Calculations on the lanthanum nickel silicide LaNiSi3 (space group I4mm) with r2SCAN yield an interband imaginary permittivity ε″ at 3 eV of 19 and an interband imaginary permittivity ε″ at 5 eV of 11.
Calculations on Au2HfIn3IrZr2 (space group Amm2) with r2SCAN yield an interband imaginary permittivity ε″ at 0.5 eV of 46, an interband imaginary permittivity ε″ at 0.75 eV of 38, an interband imaginary permittivity ε″ at 1 eV of 26, an interband imaginary permittivity ε″ at 1.25 eV of 24, an interband imaginary permittivity ε″ at 1.5 eV of 24 and an interband imaginary permittivity ε″ at 2 eV of 26.
With r2SCAN, we obtain for the Sr-Ca-Zn-Ga compound SrCaZnGa (space group Amm2) an interband imaginary permittivity ε″ at 0.5 eV of 43, an interband imaginary permittivity ε″ at 0.75 eV of 37, an interband imaginary permittivity ε″ at 1 eV of 28, an interband imaginary permittivity ε″ at 1.25 eV of 27, an interband imaginary permittivity ε″ at 1.5 eV of 20 and an interband imaginary permittivity ε″ at 2 eV of 8.8.
Calculations on SrCu2InS4 (space group I-42m) with r2SCAN yield an interband imaginary permittivity ε″ at 3 eV of 4.1 and an interband imaginary permittivity ε″ at 5 eV of 5.2.
With r2SCAN, we obtain for the Ti-Cu-Zn compound TiCu4Zn3 (space group P4/mmm) an interband imaginary permittivity ε″ at 0.5 eV of 91, an interband imaginary permittivity ε″ at 0.75 eV of 47, an interband imaginary permittivity ε″ at 1 eV of 37, an interband imaginary permittivity ε″ at 1.25 eV of 24, an interband imaginary permittivity ε″ at 1.5 eV of 21 and an interband imaginary permittivity ε″ at 2 eV of 18.
Calculations on the Ti-W-Mn compound Ti3WMn2 (space group P4/mmm) with r2SCAN yield an interband imaginary permittivity ε″ at 3 eV of 16 and an interband imaginary permittivity ε″ at 5 eV of 11.
With r2SCAN, we obtain for CeCm4O10 (space group I4/mmm) an interband imaginary permittivity ε″ at 3 eV of 2.6 and an interband imaginary permittivity ε″ at 5 eV of 3.1.
Calculations on P3SZr2 (space group P4mm) with r2SCAN yield an interband imaginary permittivity ε″ at 0.5 eV of 8.6, an interband imaginary permittivity ε″ at 0.75 eV of 7.8, an interband imaginary permittivity ε″ at 1 eV of 11, an interband imaginary permittivity ε″ at 1.25 eV of 13, an interband imaginary permittivity ε″ at 1.5 eV of 15 and an interband imaginary permittivity ε″ at 2 eV of 23.